Simulation summary

Q: What does r2SCAN+rVV10 give for the reaction Si-CH3 + HCl → Si-Cl + CH4 of one molecule with one Si-CH3 bond in methyl-terminated OSG (SiCOH) with Me/Si ≈ 0.33 (Si30C10O55H30 cell) (product formed by breaking one 1.84 Å Si-C bond singled out for a low TS, attacked Si center bearing 3 O and 1 C, outgoing C attached to 3 H and 1 Si with its other bonds 110°, 111° and 112° from the one that breaks) (remark: the glass is a bond-switching model)?
A: The Bader charge of the attacked Si is 3.20 e and the Bader charge of the molecule's Cl is -0.76 e.

Task: estimate the r2SCAN result for a Zn atom (bonded to 5 O; 2.69 Å from the defect) at interstitial H (charge -1; as a hydroxyl; nearest metals Ga at 2.4 Å, Zn at 2.4 Å, Zn at 2.6 Å, Zn at 2.7 Å and Zn at 2.9 Å) in non-crystalline In–Ga–Zn oxide with [In]:[Ga]:[Zn] = 2:1:2 (remark: not checked against measurements; a learned potential made the glass; metals trap two of the electrons, and in HSE06 such forms are almost never as stable as charge +1; includes a lasting rearrangement of the glass; without the cell's charged background, about 0.2 eV higher per unit of positive charge; with the core hole its sign may differ).
Answer: initial-state Zn 1s binding-energy shift (relative to its element's mean in the defect-free film) -0.41 eV and initial-state Zn 1s binding-energy shift (relative to the same atom without the defect) -0.11 eV

Task: estimate the RPBE//rev-vdW-DF2 result for the elementary step Ti(CH2)* → Ti* + CH2* on the Al-terminated Al3Ti(110) slab (remark: this method puts whole depositions too far uphill; the program warned about an electronic state).
Answer: reaction energy (each species adsorbed separately) 0.61 eV

Task: estimate the PBEsol result for the band of the Zr-O stretch of O bonded to Hf and Zr (mixed with the skeletal bend at Hf bonded to five O; skeletal bend at Zr bonded to three Cl and two O; one mode per cell) at the reacting site after the step Hf-O-H* + ZrCl4 → Hf-O-ZrCl3* + HCl (earlier: HfCl4 binds at O-H and loses Cl as HCl, then H2O replaces the grafted group's Cl with OH, releasing HCl (three times)) on α-cristobalite SiO2(101) surface with 4.9 single silanol groups per nm² (in-plane cell area of 1.6 nm²) (remark: such values missed their lab check in r2SCAN+rVV10; the product may have lower forms; less sure, as it couples to atoms that were held).
Answer: harmonic wavenumber 614 cm-1

Task: estimate the r2SCAN result for a freestanding 2.3 nm (111) film of Al (aluminum) (Fm-3m) (conduction along [1-21] at 300 K, 10 atomic planes thick) (remark: not checked against measurements).
Answer: ballistic conductance per width 36.1 G₀/nm, ballistic conductance per cross-sectional area 1.21 ×10¹⁵ S/m², ratio to the bulk's ballistic conductance per area 0.853 and ratio to the bulk's conductivity (at the same constant relaxation time) 0.709

Task: estimate the r2SCAN+rVV10 result for a surface Ir atom (bonded to 9 Ir, and to N of the adsorbate; 1.1 Å below the adsorbate-free surface's top heavy atom) beside intact adsorbed NF3 on Ir(111), with a quarter layer of O in fcc hollows (2×2) (coverage 0.98 per nm²) (remark: at best metastable, as a reacted form is lower).
Answer: shortest bond length Ir-Ir 2.73 Å, longest bond length Ir-Ir 2.80 Å and bond length Ir-N (to the adsorbate) 2.07 Å

Q: What does r2SCAN give for Mo self-diffusion along the coincidence interface of Mo(110) with bcc Ta(110) (matched at 9:8 surface cells, rotated by 19.5°, Ta strained by 1.1% and 1.1%) (remark: this method missed its lab check; an idealized interface; metastable, as the host can rebuild around the defect; the defect probably lies lower away from the interface; an atom of the conductor has entered the other material)?
A: The formation energy of the Mo self-interstitial is 8.09 eV.

Q: What does r2SCAN give for an In atom (bonded to 6 O; 2.69 Å from the defect) at interstitial H (charge -1; as a hydroxyl; nearest metals Zn at 2.3 Å, Ga at 2.5 Å, In at 2.7 Å, In at 2.7 Å and In at 2.7 Å) in amorphous In-Ga-Zn oxide (In:Ga:Zn = 3:2:1) (remark: not checked against measurements; a learned potential made the glass; it may ionize in a larger cell; metals trap two of the electrons, and in HSE06 such forms are almost never as stable as charge +1; includes a lasting rearrangement of the glass; without the cell's charged background, about 0.2 eV higher per unit of positive charge; with the core hole its sign may differ)?
A: The initial-state In 1s binding-energy shift (relative to its element's mean in the defect-free film) is 0.22 eV and the initial-state In 1s binding-energy shift (relative to the same atom without the defect) is 0.01 eV.

Task: estimate the DD-r2SCAN result for N on Si's site in diamond cubic Si (Fd-3m) (net spin 0 μB at charge +1 and 1 μB at charge 0) (remark: other motions may carry the capture; the carrier changes its orbital on the way; such barriers missed their lab check, and real ones can be far lower).
Answer: Marcus capture barrier (electron capture at charge +1) 0.13 eV

Task: estimate the PBEsol on rescaled r2SCAN geometries result for a free-standing 0.24 nm thick (111) film of Ag (Fm-3m) (1 atomic layer, 300 K, current along [1-21]) (remark: not checked against measurements).
Answer: ballistic conductance per width (Fermi level shifted by -0.2 eV) 2.84 G₀/nm, ballistic conductance per width (Fermi level shifted by -0.1 eV) 2.88 G₀/nm, ballistic conductance per width (Fermi level shifted by +0.1 eV) 2.95 G₀/nm and ballistic conductance per width (Fermi level shifted by +0.2 eV) 2.99 G₀/nm

Q: What does PBEsol give for wurtzite BeO with Mg on 25% of the cation sites (stress-free, one quasi-random Be36Mg12O48 cell, single domain) (remark: not checked against measurements)?
A: The elastic constant C11 is 314 GPa, the elastic constant C12 is 124 GPa, the elastic constant C13 is 114 GPa, the elastic constant C33 is 299 GPa and the elastic constant C44 is 99 GPa.

Q: What does PW6B95-D3(BJ)//ωB97X-D3(BJ) give for the reactant complex of the gas-phase reaction Si(CH3)3(N(CH3)2) + HOSiH2OSiH2OH → Si(CH3)3(OSiH2OSiH2OH) + HN(CH3)2 (singlet; path: proton relay through the neighboring OH; second reactant: a molecular model of a pair of neighbouring silanols; surface modeled: silica) (remark: not checked against measurements)?
A: The enthalpy at 298 K relative to the separated reactants is -45.7 kJ/mol.